Calculated properties

When the (11-20) surface of InBP2 (R3m) (5.4 Å film) is calculated with r²SCAN, the average distance from each atom to its closest neighbor is 2.074 angstrom, the geometric slab thickness excluding atomic radii is 4.344 angstrom and the shortest nearest-neighbor distance is 1.903 angstrom.
We ran PBE on the (11-20) surface of Li2Zn (R3m) (8.5 Å film) and found that its average distance from each atom to its closest neighbor is 2.598 angstrom, its geometric slab thickness excluding atomic radii is 7.856 angstrom and its shortest nearest-neighbor distance is 2.437 angstrom.